ωB97X-D3(BJ) predicts that the gas-phase oxidative addition Pt(CH2CHCH2)2 + HCl → PtH(CH2CHCH2)2Cl has a Hirshfeld charge q_Pt in reactant 1 of 0.27 e, a R_Cl–H (reacting bond in reactant 2) of 1.28 Å, a Mayer bond order of the reacting Cl-H bond in the second reactant of 0.99 and a q(Cl) (Hirshfeld, second reactant) of -0.13 e.
ωB97X-D3(BJ) gives the gas-phase oxygen transfer Pt(CH3)2(CO) + N2O → PtO(CH3)2(CO) + N2 a Hirshfeld charge q_Pt in reactant 1 of 0.26 e, a R_N–O (reacting bond in reactant 2) of 1.18 Å, a Mayer bond order of the reacting N-O bond in the second reactant of 1.74 and a reaction-site N charge in the second reactant from Hirshfeld population analysis of 0.22 e.